1. La2Zn2O2Te2Se (I-4m2), (101) surface: r2SCAN surface energy 0.62 J/m2
2. KCr3Ir2S8 (C2/m): r2SCAN volume 18.9 Å³/atom
3. Cr5B4 (#131), (113) face, ISPIN = 1: PBEsol surface energy 3.39 J/m2
4. NaTaO3 (#167), (01-12) face: r2SCAN (remark: may be polar) surface energy 1.39 J/m2
5. Rb2MgO2 (#72): HSE06 volume 19.2 Å³/atom
6. Ba2BiRhO5 (#63): r²SCAN+rVV10 density 7.66 g/cm³, energy above competing phases 47 meV/atom, cohesive energy 5.02 eV/atom
7. β-InSe (#194): rev-vdW-DF2 density 5.43 g/cm³, energy above competing phases -20 meV/atom; vs experiment: density = 5.55 g/cm³ (hexagonal)
8. Pt3Ga5Ge (#156): r2SCAN formation energy -0.58 eV/atom
9. Mg23ZnSb4As4N8 (#38), face: (0 1 0): a search for surface states (r²SCAN) calculated part of the gap that surface states fill 0.11 eV, calculated reach of filled surface states into the gap 0.00 eV, calculated reach of empty surface states into the gap 0.11 eV
10. HfTi2AlN (#63), (011) face: r2SCAN surface energy 2.17 J/m2
11. Mn5Ti(PO4)6 (#1): r²SCAN+U volume 12.2 Å³/atom
12. Ga8Al7PbAs15S (#8), (010) face: r2SCAN surface energy 0.58 J/m2
13. Cu3Se2 (P-421m), (301) surface: r2SCAN surface energy 0.40 J/m2
14. CuIrO2 (#194), (10-12) face: r²SCAN+U surface energy 1.20 J/m2
15. V6Ni20ZnGa (#11), (001) face: RPBE (remark: on (001), next to Ni) barrier to splitting gaseous CO2 in RPBE 0.95 eV, transition-state energy for splitting CO2 in RPBE 0.95 eV
16. Cu2BeGeSe4 (#121): HSE06 volume 20.4 Å³/atom
17. Ta3Fe2Ru2 (#139): r2SCAN bulk modulus 237 GPa
18. NbPtAl (#74), (103) face: r2SCAN surface energy 2.29 J/m2
19. CoTi3V4S14 (P3): r2SCAN largest atomic moment 2.21 μB, magnetisation 0.09 T, lead of parallel spins over the best other order -45 meV per magnetic atom
20. IrGe (#62), (011) face: the study of adsorption in HSE06+D4 (starting from r²SCAN's structures) adsorption energy of H by HSE06+D4 -0.70 eV, adsorption energy of CO by HSE06+D4 -1.88 eV, adsorption energy of H less that of CO by HSE06+D4 1.17 eV
21. ReSiP (#156): r²SCANh volume 15.9 Å³/atom
22. K3BiO (#11), (001) face: r²SCAN+rVV10 surface energy 0.25 J/m2
23. CaMg15Ge16AsN31 (P1): r2SCAN shear modulus 84 GPa, Young's modulus 213 GPa
24. Na7O3(OH) (#160): r²SCAN+rVV10 calculated band gap 2.15 eV